First-principles data

| Compound | Space group | System | Theory | Remark | Result | lab value |
|---|---|---|---|---|---|---|
| Zr$_3$Ti$_2$Si$_3$ | P6$_3$/mcm | neutral titanium-site vacancy, 32-atom cell | DFT (PBE) | - | average outward displacement of the defect's nearest neighbors 0.000 Å; maximum atomic displacement in the host lattice 0.125 Å | - |
| Pd2GaSb | Pmn21 | - | MACE-MPA-0 (machine-learned potential) | - | formation energy -0.5 eV/atom | - |
| cristobalite-like germanium diselenide | I$\bar{4}$2d | (110) surface plane, 10.2 Å film | DFT (PBE) | - | E$_{vac}$ − E$_{CBM}$ 4.5 eV | - |
| TiNbCo$_4$ | F$\bar{4}$3m | substitutional scandium on the niobium site, 1 in 4 | DFT (PBEsol) | - | DOS near E$_F$ (about ±0.4 eV) 1.406 states/eV per atom | - |
| TeMoO$_6$ | P4/mmm | - | DFT (PBE) | doubtful: it includes the strain energy of another functional's geometry | formation energy -1.2 eV/atom | - |
| normal spinel Mg2TiO4 | Fd-3m | neutral Ti vacancy, 28-atom cell, from the pure elements | r2SCAN meta-GGA | doubtful: it includes the strain energy of another functional's geometry | formation energy E$_f$ 17.1 eV | - |
| Sn$_3$Si$_5$Ge$_4$ | P31m | - | DFT (PBEsol) | - | calculated band-gap energy 0.0 eV | - |
| TiGe2 | Immm | (010) surface, 8.8 Å film | PET-OMat-S (machine-learned potential) | - | E$_{surf}$ 1.3 J/m2 | - |
| Ti$_2$ZrRuO$_8$ | Immm | - | DFT (PBE) | - | formation energy -2.5 eV/atom | - |
| B20 PtAl | P2$_1$3 | substitutional lead on the aluminum site, 1 in 16 | r2SCAN+rVV10 | - | DOS near E$_F$ (about ±0.4 eV) 0.118 states/eV per atom | - |
| Ge2SeTe | Pmc21 | - | optB88-vdW | - | hole conductivity effective mass (directional harmonic mean) 0.458 m0 | - |
| CuPt-ordered InGaSb$_2$ | - | (11$\bar{2}$0) surface plane, 9.1 Å film | PBE+D3(BJ) | - | ionization potential (IP) 4.6 eV | - |
| TaMo | Pm$\bar{3}$m | (110) surface plane, 13.6 Å film | DFT (PBE) | doubtful: it includes the strain energy of another functional's geometry | E$_{surf}$ 2.7 J/m2 | - |
| rhombohedral antimony triiodide | - | - | PBE+D3(BJ) | - | unit-cell edge length a 7.390 Å; lattice constant c 20.48 Å; volumetric mass density 5.169 g/cm³; avg. NN distance r$_{NN}$ 3.018 Å; average interlayer spacing 6.826 Å | a = 7.466 Å (BiI3 type), density 4.92 g/cm³ (290 K) |
| HgZnTe2 | R3m | (11-20) surface, 6.7 Å film | DFT (PBEsol) | - | E$_{vac}$ − E$_{CBM}$ 4.0 eV | - |
| MoP | P-6m2 | (11-20) surface, 14.6 Å film | DFT (PBE) | - | DOS near E$_F$ (about ±0.2 eV) 0.725 states/eV per atom | - |